{"formula": "Ca2 Cu1 Se3", "sg": "P3m1", "xc": "r²SCAN", "net moment [μB per atom]": 0.00}
{"formula": "HfCuAg2", "sg": "P4/nmm", "xc": "r²SCAN", "remark": "the magnetic order is undecided", "net moment [μB per atom]": 0.02}
{"formula": "C4 Pt1 Ta5", "sg": "P63/mmc", "xc": "GGA-PBEsol", "net moment [μB per atom]": 0.00}
{"formula": "Br1 Se2", "sg": "Pnma", "xc": "r²SCAN+rVV10", "net moment [μB per atom]": 0.00}
{"formula": "Co8Ge", "sg": "I4/mmm", "xc": "r²SCAN", "net moment [μB per atom]": 1.58}
{"formula": "Co1 Cu1 Ni1 S4 Sn1", "sg": "Cm", "xc": "r²SCAN+rVV10", "net moment [μB per atom]": 0.00}
{"formula": "Co2 Li1 Rh1", "sg": "Pm", "xc": "r²SCAN", "remark": "the magnetic order is undecided", "net moment [μB per atom]": 1.00}
{"formula": "AlVBO5", "sg": "P21/c", "xc": "r²SCAN+U", "remark": "the magnetic order is undecided", "net moment [μB per atom]": 0.12}